First-principles data

DFT (PBEsol) run on Ge4MoRu(010) surface (P21/m), 3.5 Å film finished: mean density of states in a window of roughly ±0.2 eV centred on EF = 0.939 states/eV per atom
WC run on Pt2In3, (0001) film, about 11 Å thick, with Sn for the outermost In finished: mean density of states in a window of roughly ±0.2 eV centred on EF = 0.503 states/eV per atom
PBEsol+DMFT run on Zr3Ta2C5, (100) film, about 14 Å thick ({211} on the underlying cubic axes), with Mo for the outermost Ta finished: computed electronic band gap = 0.00 eV
HSE06 hybrid DFT run on BaCuSe2(001) surface (P4/nmm), 9.4 Å film finished: mean density of states in a window of roughly ±0.2 eV centred on EF = 0.263 states/eV per atom
PET-OMat-S (machine-learned potential) run on Cd2Hg2Se3Te (P3m1), neutral H interstitial (H_i), 32-atom cell, from the pure elements (remark: doubtful: the cell, or its vacuum, may be too small for this result) finished: formation enthalpy = 0.53 eV
HISS+SOC run on PtTe(101) surface (P42/mmc), 10.2 Å film finished: computed minimum vertical band gap = 1.069 eV
SOGGA11 run on AlPd6Ta (P4/mmm), neutral Ta vacancy defect (Vac_Ta), 32-atom cell finished: mean density of states in a window of roughly ±0.4 eV centred on EF = 0.610 states/eV per atom
DD-r²SCANH run on Al2B5N7 (C2), substitutional P impurity at the N site (P_N) (site 1 of 4), 7.14% P finished: computed largest energy gap near the Fermi level = 4.863 eV, computed energy gap between occupied and unoccupied states = 4.863 eV
HSEsol run on Cr2Mg2O7(110) surface (C2/m), 9.9 Å film finished: largest single-site spin moment (m_max) = 1.607 μ_B
r2SCAN meta-GGA run on KNaPdSe2(110) surface (Cmc21), 7.1 Å film (remark: doubtful: it includes the strain energy of another functional's geometry) finished: surface energy σ = 0.80 J m⁻²
r²SCAN+rVV10 run on Ga6PSb5 (P3m1), substitutional Se impurity at the Sb site (Se_Sb) (site 4 of 5), 1 in 15 finished: computed energy gap between occupied and unoccupied states = 0.000 eV
r²SCAN+D3(BJ) run on Al4V5(110) surface (I4/mmm), 18.4 Å film finished: work function = 4.64 eV
r2SCAN meta-GGA run on Cu3RuZn4 (P4/mmm), substitutional Al impurity at the Zn site (Al_Zn), 1 in 16 finished: substitution energy E_sub = -0.52 eV
DFT (PBEsol) run on Ni3RhSb4Sr2 (P-4m2), neutral Ni vacancy defect (Vac_Ni) (4-fold site), 30-atom cell finished: mean density of states in a window of roughly ±0.4 eV centred on EF = 0.602 states/eV per atom
DFT (PBEsol) run on CoNb(10-10) surface (P63/mmc), 4.3 Å film finished: work function = 4.32 eV
r2SCAN meta-GGA run on Ba2TiMnSe6 (P-3m1), (10-10) surface, 6.0 Å film (remark: not the ground state) finished: mean density of states in a window of roughly ±0.2 eV centred on EF = 0.283 states/eV per atom, spin polarization near the Fermi level = 7.78 %, largest single-site spin moment (m_max) = 3.060 μ_B